r2SCAN meta-GGA predicts that B<sub>2</sub>Se<sub>4</sub>Sr (P2<sub>1</sub>/c) has a theoretical minimum direct band gap of 2.55 eV.

HSE06 hybrid DFT gives cubic perovskite CsF<sub>3</sub>Yb a theoretical minimum direct band gap of 1.84 eV, a theoretical band gap with SOC of 1.20 eV and a theoretical minimum direct band gap with spin-orbit coupling of 1.20 eV.

r2SCAN+U gives CuPdO3 (P-1) a theoretical minimum direct band gap of 1.20 eV.

HSE06 hybrid DFT predicts that SrHf(AsO4)2 (C2/m) has a theoretical minimum direct band gap of 5.89 eV, a theoretical band gap with SOC of 5.87 eV and a theoretical minimum direct band gap with spin-orbit coupling of 5.89 eV.

HSE06 hybrid DFT gives Cu<sub>2</sub>F<sub>8</sub>LaNa (I422) a theoretical minimum direct band gap of 5.61 eV.

HSE06 hybrid DFT gives Ga<sub>2</sub>Rb<sub>4</sub>S<sub>5</sub> (P-1) a theoretical minimum direct band gap of 3.78 eV and a theoretical band gap with SOC of 3.78 eV.

HSE06 hybrid DFT gives BiOSbSr<sub>4</sub> (I4mm) a theoretical minimum direct band gap of 1.65 eV, a theoretical band gap with SOC of 1.11 eV and a theoretical minimum direct band gap with spin-orbit coupling of 1.23 eV.

HSE06 hybrid DFT gives CaCl<sub>6</sub>NdTl (P-31c) (remark: 4f levels left out) a theoretical minimum direct band gap of 5.35 eV, a theoretical band gap with SOC of 5.01 eV and a theoretical minimum direct band gap with spin-orbit coupling of 5.09 eV.

HSE06 hybrid DFT predicts that Cu<sub>3</sub>H<sub>2</sub>Mo<sub>2</sub>O<sub>10</sub> (P-1) has a theoretical minimum direct band gap of 3.83 eV.

r2SCAN+rVV10 predicts that C<sub>16</sub>H<sub>13</sub>BrO (P-1) has a theoretical minimum direct band gap of 2.51 eV.

HSE06 hybrid DFT predicts that Br<sub>6</sub>CrCs<sub>2</sub>Tl (Fm-3m) has a theoretical minimum direct band gap of 2.55 eV and a theoretical band gap with SOC of 2.42 eV.

HSE06 hybrid DFT gives Cs<sub>2</sub>MgS<sub>4</sub>Zn<sub>2</sub> (C2/m) a theoretical minimum direct band gap of 3.96 eV and a theoretical band gap with SOC of 3.95 eV.

HSE06 hybrid DFT gives AuFr<sub>5</sub>O<sub>2</sub>Po (P4/mmm) a theoretical minimum direct band gap of 1.67 eV, a theoretical band gap with SOC of 1.47 eV and a theoretical minimum direct band gap with spin-orbit coupling of 1.49 eV.

r2SCAN+rVV10 gives LaN<sub>3</sub>O<sub>9</sub> (P2<sub>1</sub>/c) a theoretical minimum direct band gap of 3.85 eV.

HSE06 hybrid DFT gives Na2NpF8 (I4/mmm) a theoretical minimum direct band gap of 3.22 eV.

HSE06 hybrid DFT gives CuGe<sub>2</sub>Nd<sub>2</sub>O<sub>8</sub> (Cm) (remark: 4f levels left out) a theoretical minimum direct band gap of 4.08 eV.